Calculations on a NbTaP$_2$(11-20) slab (P-6m2, no. 187) (thickness t = 5.0 Å) with GGA-PBE yield an average nearest-neighbor distance of 2.508 Å, a slab thickness between the outermost nuclei of 3.715 Å and a closest atom–atom distance of 2.495 Å. With GGA-PBE, we obtain for a Ni$_2$GeSi(010) slab (P2$_1$/m, no. 11) (thickness t = 6.8 Å) an average nearest-neighbor distance of 2.287 Å, a slab thickness between the outermost nuclei of 5.302 Å and a closest atom–atom distance of 2.255 Å. With GGA-PBE, we obtain for a ZrHf$_4$N$_5$(010) slab (Immm, no. 71) (thickness t = 9.1 Å) an average nearest-neighbor distance of 2.201 Å, a slab thickness between the outermost nuclei of 6.997 Å and a closest atom–atom distance of 2.123 Å. Calculations on a sheet of GeSSe (P2/m, no. 10) (3-layer-thick film) with PBE+D3(BJ) yield an average nearest-neighbor distance of 2.473 Å, a distance between the outermost atomic planes of 14.85 Å and an avg. interlayer spacing of 5.883 Å. With GGA-PBE, we obtain for a (100) film of Fe3C (about 8 Å thick, with Os for the outermost Fe) an average nearest-neighbor distance of 1.968 Å, a distance between the outermost atomic planes of 7.707 Å and a distance from a substituent to the closest unsubstituted atom of the slab of 2.006 Å. Calculations on a TiSi(010) slab (Cmmm, no. 65) (thickness t = 10.5 Å) with GGA-PBE yield an average nearest-neighbor distance of 2.633 Å, a slab thickness between the outermost nuclei of 8.571 Å and a closest atom–atom distance of 2.632 Å. Calculations on the (11-20) surface of AuCoAs2 (P-3m1) (3.8 Å film) with GGA-PBE yield an average nearest-neighbor distance of 2.386 Å, a slab thickness between the outermost nuclei of 2.415 Å and a closest atom–atom distance of 2.304 Å. Calculations on the (110) surface of CoNiCu (Imm2) (10.1 Å film) with GGA-PBEsol yield an average nearest-neighbor distance of 2.414 Å, a slab thickness between the outermost nuclei of 8.211 Å and a closest atom–atom distance of 2.350 Å. With GGA-PBEsol, we obtain for a zircon-type BNbO$_4$(110) slab (thickness t = 4.4 Å) an average nearest-neighbor distance of 1.581 Å, a slab thickness between the outermost nuclei of 3.987 Å and a closest atom–atom distance of 1.479 Å. With GGA-PBE, we obtain for an AlGa$_2$N$_3$(010) slab (Imm2, no. 44) (thickness t = 9.5 Å) an average nearest-neighbor distance of 1.897 Å, a slab thickness between the outermost nuclei of 7.903 Å and a closest atom–atom distance of 1.854 Å. With GGA-PBEsol, we obtain for a SnGeO$_4$(110) slab (I4$_1$md, no. 109) (thickness t = 4.6 Å) an average nearest-neighbor distance of 1.881 Å, a slab thickness between the outermost nuclei of 4.313 Å and a closest atom–atom distance of 1.826 Å. With PBE+D3(BJ), we obtain for a sheet of NiSe (P4/nmm, no. 129) (4-layer-thick film) an average nearest-neighbor distance of 2.354 Å, a distance between the outermost atomic planes of 18.57 Å and an avg. interlayer spacing of 5.177 Å. Calculations on the (11-20) surface of wurtzite InN (P63mc) (3.5 Å film) with DFT-LDA yield an average nearest-neighbor distance of 2.026 Å, a slab thickness between the outermost nuclei of 1.790 Å and a closest atom–atom distance of 2.026 Å. Calculations on a BiAsO$_4$(001) slab (I4$_1$/a, no. 88) (thickness t = 11.6 Å) with GGA-PBEsol yield an average nearest-neighbor distance of 1.834 Å, a slab thickness between the outermost nuclei of 10.49 Å and a closest atom–atom distance of 1.697 Å. Calculations on a ZnMgO$_2$(11-20) slab (P3m1, no. 156) (thickness t = 6.5 Å) with GGA-PBEsol yield an average nearest-neighbor distance of 1.904 Å, a slab thickness between the outermost nuclei of 4.903 Å and a closest atom–atom distance of 1.862 Å. Calculations on a TiZrN(100) slab (Pmn2$_1$, no. 31) (thickness t = 7.9 Å) with GGA-PBE yield an average nearest-neighbor distance of 2.068 Å, a slab thickness between the outermost nuclei of 6.330 Å and a closest atom–atom distance of 1.947 Å. With PBE+D3(BJ), we obtain for a sheet of NbSSe (P6$_3$mc, no. 186) (3-layer-thick film) an average nearest-neighbor distance of 2.510 Å, a distance between the outermost atomic planes of 15.58 Å and an avg. interlayer spacing of 6.167 Å. With r²SCAN+D3(BJ), we obtain for a sheet of GaIn$_2$SeS$_3$ (P3m1, no. 156) (2-layer-thick film) an average nearest-neighbor distance of 2.454 Å, a distance between the outermost atomic planes of 22.55 Å and an avg. interlayer spacing of 12.83 Å. Calculations on a Ga$_4$InAlP$_4$As$_2$(010) slab (Cm, no. 8) (thickness t = 11.9 Å) with GGA-PBEsol yield an average nearest-neighbor distance of 2.376 Å, a slab thickness between the outermost nuclei of 10.67 Å and a closest atom–atom distance of 2.334 Å. With GGA-PBEsol, we obtain for a SnCu$_2$S$_3$(010) slab (Cc, no. 9) (thickness t = 11.4 Å) an average nearest-neighbor distance of 2.283 Å, a slab thickness between the outermost nuclei of 9.885 Å and a closest atom–atom distance of 2.200 Å. Calculations on a ZnCdO$_2$(11-20) slab (P3m1, no. 156) (thickness t = 3.4 Å) with GGA-PBE yield an average nearest-neighbor distance of 1.946 Å, a slab thickness between the outermost nuclei of 1.759 Å and a closest atom–atom distance of 1.890 Å. With PBE+D3(BJ), we obtain for a sheet of monoclinic InSe (3-layer-thick film) an average nearest-neighbor distance of 2.690 Å, a distance between the outermost atomic planes of 12.18 Å and an avg. interlayer spacing of 4.462 Å. With GGA-PBEsol, we obtain for an AlY$_3$N$_4$(11-20) slab (R-3m, no. 166) (thickness t = 6.7 Å) an average nearest-neighbor distance of 2.087 Å, a slab thickness between the outermost nuclei of 5.165 Å and a closest atom–atom distance of 1.849 Å. With DFT-LDA, we obtain for Zn2AsBr(11-20) (R3m, rhombohedral) (6.1 Å film) an average nearest-neighbor distance of 2.356 Å, a slab thickness between the outermost nuclei of 4.654 Å and a closest atom–atom distance of 2.297 Å.